Calculated properties

[r²SCAN+D3(BJ)-ATM] Zn4CdIn3Ga4 in I4mm (remark: doubtful): formation energy referenced to the P4/nmm phases of ZnInGa and ZnCdGa = 3.679 meV/atom
[r²SCAN+D3(BJ)-ATM] Zn2CdInGa2 in P4mm (remark: doubtful): formation energy referenced to the P4/nmm phases of ZnInGa and ZnCdGa = 3.867 meV/atom